Mg2Ge5N8 in P21/m by DFT (r2SCAN) → formation enthalpy -0.38 eV/atom
CaInSe$_2$ in No. 227 by r2SCAN+rVV10, from the Fermi surface → average Drude plasma frequency 2.01 eV
CaGeSe2 in Pm by Boltzmann equation in r2SCAN+rVV10 → relative coherence contribution to the lattice thermal conductivity at room temperature (BTE, r2SCAN) 2.71 %, κ$_{ph}$ anisotropy ratio (max/min, 300 K, r2SCAN-BTE) 1.47, lowest directional κ$_L$ at room temperature (r2SCAN, phonon BTE) 3.83 W/(m·K), r2SCAN BTE mode-averaged phonon linewidth normalized by frequency at room temperature 1.94 %, average κ$_{lat}$ (r2SCAN+vdW, 300 K) 4.4 W/(m·K)
Li$_5$Zn$_2$Ni$_3$In$_5$O$_{15}$ in No. 44 by DFT (r2SCAN) → formation enthalpy -1.72 eV/atom
Cu3Si2 in R-3m by DFT (r2SCAN) → shear modulus G 54 GPa, elastic modulus 143 GPa
copper aluminium ditelluride in No. 122 by r2SCAN+rVV10 → net magnetization 0.00 μ_B/atom
Y2Tc3Rh in P63/mmc, spin-orbit: if heavy by isotropic Eliashberg theory in r2SCAN → isotropic Eliashberg T$_c$ (r2SCAN, SOC-corrected where applicable) 1.0 K
K$_2$LiVO$_4$ in No. 14 by hybrid DFT (HSE06) → theoretical smallest valence-to-conduction band separation at the same k-point 5.68 eV
bismuth(III) nitride in No. 186 by hybrid DFT (HSE06) → theoretical band gap E$_g$ 0.55 eV
cristobalite-type boron arsenate, temperature: 300, mass of: As, mass: 31.0 by Boltzmann equation in the hybrid HSE06, with As's mass set to 31 → off-diagonal share of the phonon thermal conductivity at room temperature in an HSE06 BTE calculation with the mass of one atomic species changed 0.31 %, four-phonon scattering fraction for heat-carrying phonons at room temperature (BTE, HSE06, one element's mass changed) 14.2 %, median mean free path for heat conduction at room temperature from the phonon Boltzmann equation with HSE06 and a modified mass for one element 56.5 nm, a-axis phonon thermal conductivity κ$_{ph}$ at room temperature from HSE06 Boltzmann transport with one element's mass artificially changed 43.43 W/(m·K), κ$_L$ along b at room temperature (BTE, HSE06, one element's mass modified) 43.43 W/(m·K), c-axis κ$_L$ at room temperature (HSE06, phonon BTE, one element's mass modified) 35.43 W/(m·K)
LaZnO$_2$F in No. 62, (121) surface plane by DFT (r2SCAN) → E$_{surf}$ 0.73 J/m^2
PbBiO2Cl in Pnma, gap: HSE06, wavelength: 193, period: 100, width: 30, height: 150 by r2SCAN+rVV10 with the gap of HSE06, with independent particles → Re(ñ) of the film at 193 nm 2.62, Im(ñ) of the film at 193 nm 1.78
MgNiH$_3$ in No. 221 by DFT (PBEsol) → net magnetization 0.00 μ_B/atom
Pt$_2$Ga$_2$Ge in No. 164, (01$\bar{1}$1) surface plane by DFT (r2SCAN) → E$_{surf}$ 0.53 J/m^2
K$_2$TaSbO$_6$ in No. 225 by G0W0@r2SCAN, with spin-orbit coupling where it matters, averaged at 300 K, over all directions → mean G₀W₀ electron effective mass 0.37 m₀
scandium monoselenide in No. 194 by isotropic Eliashberg theory in r2SCAN → r2SCAN-based critical temperature within the isotropic Migdal–Eliashberg formalism 2.6 K
Cu$_2$MgTiO$_4$ in No. 10 by r2SCAN+U → theoretical band gap E$_g$ 1.64 eV
PtGeS in Pca21 by r2SCAN+rVV10 → formation enthalpy -0.69 eV/atom
molybdenum tetraboride in No. 71 by DFT (r2SCAN) → net magnetization 0.00 μ_B/atom
LiCaTiTaO$_6$ in No. 2 by DFT (r2SCAN) → theoretical band gap E$_g$ 2.98 eV
NaCuAl$_2$Te$_4$ in No. 12 by r2SCAN+rVV10 → bulk modulus K 26 GPa
CsCr$_3$O$_8$ in No. 62 by r2SCAN+U → formation enthalpy -1.96 eV/atom
orthorhombic Mg2PbN in Cmcm, orthorhombic by G0W0@r2SCAN → G0W0 electron lifetime at 2 eV 7.0 fs, G0W0 electron inelastic scattering length at 2 eV 5.0 nm, G0W0 electron inelastic scattering length at 5 eV 1.6 nm, G0W0 hole lifetime at 2 eV 6.0 fs, inelastic scattering length of holes at 2 eV in the G0W0 approximation 2.6 nm
Ta$_{16}$B$_{15}$ in No. 44 by DFT (r2SCAN) → ρ$_{calc}$ 14.15 g/cm^3, decomposition energy ΔE$_d$ (compound minus competing phases) 48 meV per atom, energy of cohesion 7.92 eV/atom, D(E$_F$) 0.23 per eV per atom
trigermanium tetranitride in No. 215 by DFT (r2SCAN) → fully quasi-harmonic mean linear thermal expansivity at room temperature computed with r2SCAN 2.9 ppm/K, r²SCAN fraction of the positive part of CTE(300 K) compensated by modes with γ$_i$ < 0 6 %
Na$_6$Cu$_3$ZrTi$_2$O$_{12}$ in No. 12 by derived from displacements and Berry phases for the dielectric response (r2SCAN) → lowest IR-active phonon frequency 103 cm^-1
Tl$_4$CdNb$_2$O$_8$ in No. 12 by r2SCAN with independent particles and HSE06's gap, where absorption reaches 1 per μm (remark: 0.41 eV above the gap) → photon energy at which the absorption coefficient reaches 1 μm⁻¹ 3.60 eV
NiCuAl$_2$ in No. 123 by r2SCAN, Reuss's bound at 300 K → B$_R$ (300 K, r2SCAN) 147.5 GPa
lead monosulfide in No. 130 by r2SCAN, without spin-orbit coupling, over all directions → electron band mass 0.35 m₀; vs observed: PbS (Fm-3m): electron mass = 0.1 m_e
Tc$_2$CuIn$_8$ in No. 123 by DFT (r2SCAN) → largest atomic magnetic moment 0.55 Bohr magnetons, spontaneous magnetization 0.04 T, magnitude of the spin polarization at the Fermi level 30 %, ferromagnetic stabilization energy relative to the lowest competing magnetic order 20 meV per magnetic atom
ScCuAu in No. 63 by DFT (r2SCAN) → phonon-limited resistivity at room temperature along the most conductive direction (r2SCAN) 10.05 μΩ·cm, resistivity anisotropy ρ$_{max}$/ρ$_{min}$ (r2SCAN) 2.68, ρ$_{ph}$(77 K) from Ziman's formula with r2SCAN 2.76 μΩ·cm, temperature coefficient of the phonon-limited resistivity at room temperature in r2SCAN 0.355 % per K, Drude momentum relaxation time at room temperature calculated with r²SCAN 15.0 fs, r2SCAN plasma frequency 4.59 eV
CsNaY$_3$(O$_2$)F$_9$ in No. 40, (011) surface plane by r2SCAN+rVV10 → E$_{surf}$ 0.69 J/m^2